compound, case, theory, remark, half the slab's total excess 2D stress along the 5.04 Å lattice vector (tensile positive) [N/m], excess stress per surface transverse to the 5.04 Å cell edge (positive values tensile) [N/m], "absolute off-diagonal in-plane component of the excess stress tensor per face, with one axis along the 5.04 Å cell edge [N/m]"
polar o-phase (Pca21) Hf₀.₅Zr₀.₅O₂ (001) film with 7 layers of metal ions and vacuum on both sides, "polar axis c, Hf and Zr in alternate planes, bare, faces named by its polarization as cut", r2SCAN+rVV10, "not checked against measurements; the film left that phase as it relaxed, and what it became depends on the search", -0.07, 6.01, 0.38
polar o-phase (Pca21) HfO₂ (010) film with 2 layers of metal ions and vacuum on both sides, "polar axis c, with 2 × (O replaced by 2 F) on each face per 26 Å² cell", r2SCAN+rVV10, "not checked against measurements; the film left that phase as it relaxed, and what it became depends on the search", -0.25, -1.42, 0.00